First-principles data

[ωB97X-D3(BJ)] homogeneous gas-phase protolytic reaction between Nb(OH)F4 and H2O producing Nb(OH)2F3 and HF: R_Nb–F (reacting bond in reactant 1) = 1.85 Å, MBO of the reacting Nb–F bond in reactant 1 = 0.94, q_Hirshfeld(Nb) in the first reactant = 1.13 e, bond distance d(H–O) (reactant 2, reacting bond) = 0.96 Å, Mayer bond index for the H-O bond that reacts in the second reactant = 1.00